Calculations on Cu2(AsO4)Cl (space group P21/m) with DFT-HSE06 yield a theoretical least direct gap of 3.30 eV.
Calculations on rhombohedral K₂TiO₆H₆ (space group #148) with r2SCAN+rVV10 yield a quadrupole coupling size (Ti) of 2.52 MHz, a highest NQR line (Ti) of 0.540 MHz, a field gradient Vzz (O) of 12.4 ×10²¹ V/m², a field gradient's asymmetry (O) of 0.23, a quadrupole coupling size (O) of 7.67 MHz and a highest NQR line (O) of 2.28 MHz.
Calculations on CaCN2 (space group P21/c) with r2SCAN shifted to the HSE06 gap yield an onset of direct absorption at 1 per μm of 5.46 eV, a theoretical onset above band gap of 0.06 eV, an onset of direct absorption at 10 per μm of 5.70 eV, a direct absorption at 589 nm of 0.00 per μm and an efficiency of an ideal solar cell 0.5 μm thick by direct absorption of 0.0 %.
Calculations on Ca4Pd3Si (space group Pmm2) with DFT-r2SCAN yield an electrons per atom (filled shells, Pd 4d) of 9.6, a band centre from the Fermi level (filled shells, Pd 4d) of -2.91 eV, an electrons per atom (filled shells, Si 3p) of 3.6 and a band centre from the Fermi level (filled shells, Si 3p) of -2.22 eV.
Calculations on cubic Mn₄Ca₃Si₄ (space group #217) with DFT-r2SCAN yield a nearest neighbours (Mn–Si) of 2.40 Å and a nearest neighbours (Ca–Si) of 3.11 Å.
Calculations on triclinic C₁₆H₁₁Cl₄CsO₆ (space group #2) with r2SCAN+rVV10 yield a mean electron mass of 4.40 m_e.
With DFT-r2SCAN, we obtain for cubic Pd₇LaO₁₂ (space group #204) a mean Bader charge (La) of 2.20 e, a mean Bader charge (Pd) of 1.26 e and a mean Bader charge (O) of -0.92 e.
With r2SCAN shifted to the HSE06 gap, we obtain for tetragonal NpRa₄N₅ (space group #79) a refractive index at 589 nm (across c) of 2.96 and a refractive index at 589 nm (along c) of 2.68.
With DFT-r2SCAN, we obtain for tetragonal GaIr₅Sc₂B₂ (space group #127) a unscreened plasma energy of free electrons of 1.84 eV, a least unscreened plasma energy over polarisations of 0.78 eV, a lowest plasmon of 22.57 eV, a sunlight absorbed by an opaque piece of 50 %, a daylight through a 10 nm film of 21 % and a width of hyperbolic range of 0.54 eV.
With DFT-r2SCAN, we obtain for LuCdSn (space group I4/mmm) a volume of 24.2 Å³/atom.
Calculations on monoclinic C₁₂H₆Br₄ (space group #15) with r2SCAN+rVV10 yield an energy of formation of 0.07 eV/atom.
Calculations on cubic PtPd₂Mg (space group #225) with DFT-r2SCAN yield a permittivity at 633 nm (ε1) of 2.5 and a permittivity at 633 nm (ε2) of 23.
Calculations on Sr2Pt7 (space group R-3m) with DFT-r2SCAN yield an energy of formation of -0.73 eV/atom.
Calculations on monoclinic NpMgKTe₃ (space group #11) with r2SCAN+rVV10 yield a distance to the next valence band of its spin of 0.02 eV.
Calculations on tetragonal Al₇U₄Si₅ (space group #139) with DFT-r2SCAN yield a states at Fermi level with spin-orbit coupling of 0.64 per eV per atom.
Calculations on monoclinic PtLa₄Te₂Se (space group #10) with r2SCAN+rVV10 yield a volume of 31.1 Å³/atom.
Calculations on monoclinic Cu₂Rh (space group #8) with DFT-r2SCAN yield a plasma frequency of 4.51 eV, a rms Fermi velocity of 4.41 ×10⁵ m/s, a resistivity times mean free path of 11.8 ×10⁻¹⁶ Ω m², a lowest plasma frequency of 2.41 eV, a highest plasma frequency of 5.77 eV and a resistivity times mean free path along best axis of 7.32 ×10⁻¹⁶ Ω m².
With r2SCAN shifted to the HSE06 gap, we obtain for orthorhombic Tm₂PbS₄ (space group #62) a refractive index at long wavelengths of 2.63, an electronic permittivity of 6.89, a refractive index at 589 nm of 2.81, a birefringence at long wavelengths of 0.017, a birefringence at 589 nm of 0.013 and a Abbe number of 12.
With DFT-r2SCAN, we obtain for Ti6MnGa2 (space group P-62m) a volume of 16.2 Å³/atom.
Calculations on monoclinic RhFeCa₂O₆ (space group #14) with r2SCAN+U yield a states at the Fermi level of 0.21 per eV per atom.
With r2SCAN+rVV10, we obtain for hexagonal CaNaSb (space group #189) an electron mass (in the ab plane) of 0.70 m_e and an electron mass (along c) of 0.17 m_e.
With DFT-r2SCAN, we obtain for monoclinic InPd₈Nb₂ (space group #12) a quadrupole coupling size (In) of 108 MHz and a highest NQR line (In) of 18.1 MHz.
Calculations on triclinic C₁₅H₁₂N₆OPbS₂ (space group #2) with DFT-HSE06 yield a theoretical least direct gap of 3.24 eV, a theoretical band gap with spin-orbit coupling of 3.19 eV and a theoretical least direct gap with spin-orbit coupling of 3.22 eV.
Calculations on orthorhombic PtErGe (space group #62) with DFT-r2SCAN yield an interband ε2 (0.5 eV) of 28, an interband ε2 (0.75 eV) of 24, an interband ε2 (1 eV) of 21, an interband ε2 (1.25 eV) of 16, an interband ε2 (1.5 eV) of 18 and an interband ε2 (2 eV) of 14.